formula; symmetry; system; experiment; functional; remark; result
GeSiO4; Cmmm; -; -; DFT-PBE; -; cell volume per atom 8.9 Å³/atom
Pt2Ag2AlAs; P4mm, No. 99; -0.5% biaxial strain parallel to (100); -; DFT-PBEsol; -; "density of states N(E) averaged over approximately E_F ± 0.2 eV 0.547 states/eV per atom; strain energy 0.266 meV/atom; average in-plane stress (tensile positive) -0.498 GPa"
Co2NiCu2; P3m1, No. 156; +1.5% uniaxial deformation along [0001], cell otherwise fixed; -; DFT-PBEsol; doubtful; net magnetization 0.76 Bohr magnetons per atom
Ga6Te3Se2S; -; atomically thin sheet, biaxial strain ε_∥ = +3%; -; HSE06@PBE; doubtful; electron affinity 4.19 eV
CdSc2SnO6; P-6m2, No. 187; 9 GPa; -; DFT (LDA); -; cell volume per atom 12.1 Å³/atom
LiLaAg2; P4/mmm, No. 123; -; -; PW91; -; lowest Γ-point phonon frequency excluding acoustic modes (imaginary reported as negative) -31.70 cm^-1
HfSnSi2O8; I-4m2, No. 119; -2.4% biaxial strain parallel to (001); -; DFT-PBEsol; -; cell volume per atom 10.4 Å³/atom
Ti5C2N3; R-3m; -2% biaxial strain in the (0001) plane; -; DFT-PBE; -; density of states N(E) averaged over approximately E_F ± 0.2 eV 0.285 states/eV per atom
LaIr3; R-3m, No. 166; 8 GPa; LaIr3 (R-3m) at ambient pressure: band gap = 0 eV (a metal, no gap); DFT-r2SCAN; -; theoretical bandgap energy 0.00 eV
RuCu2; Fm-3m, No. 225; -; -; WC; without LO-TO splitting; highest-frequency Γ mode without LO–TO splitting 225 cm^-1
Ca2OsH6; Fm-3m, No. 225; +1% biaxial strain parallel to (110); -; DFT-r2SCAN; -; cell volume per atom 10.6 Å³/atom
Lu2GaAlO6; R3, No. 146; -; -; DFT-PBEsol; -; "c33 261.1 GPa; c44 81.07 GPa; Poisson's ratio ν_H in the Hill approximation 0.309; polycrystalline longitudinal sound velocity 6.135 km/s; aggregate shear-wave velocity V_S 3.227 km/s; Debye temperature from elastic constants 481.5 K"
ZnPtAs2; R3m, No. 160; -; -; optB88-vdW; -; cell volume per atom 22.6 Å³/atom
ScGaO3; P63/mmc; -; -; PBE0; -; theoretical E_g (direct) 5.585 eV
zinc-blende SnGe; -; -; -; LDA+SOC; doubtful: it includes the strain energy of another functional's geometry; ΔE relative to P2/c -66.03 meV/atom
BaAl2HfO6; P4/mmm, No. 123; 2.5 GPa; -; DFT-r2SCAN; -; theoretical E_g (direct) 3.032 eV